Calculated properties

When Sc3Ge2 in P4/mbm is calculated with DFT (r2SCAN), the energy below which phonons contribute half of the electrical resistivity at 77 K is 18 meV. We ran PBEsol + SOC on LaAuSb2 in P4/nmm and found that its energy below which phonons contribute half of the electrical resistivity at 77 K is 10 meV. We ran DFT (r2SCAN) on B19 MoIr in Pmma and found that its energy below which phonons contribute half of the electrical resistivity at 77 K is 19 meV. When NbZn2 Laves phase is calculated with DFT (r2SCAN), the energy below which phonons contribute half of the electrical resistivity at 77 K is 20 meV. We ran DFT (r2SCAN) on La2Ru3RhSi4 in P-4m2 and found that its energy below which phonons contribute half of the electrical resistivity at 77 K is 13 meV. We ran DFT (r2SCAN) on LaZnGa6 in P4/mmm and found that its energy below which phonons contribute half of the electrical resistivity at 77 K is 8.0 meV. When Ta2Te3 in C2/m is calculated with DFT (r2SCAN), the energy below which phonons contribute half of the electrical resistivity at 77 K is 8.3 meV. We ran PBEsol + SOC on NiPtCuGa in Pmmm and found that its energy below which phonons contribute half of the electrical resistivity at 77 K is 12 meV.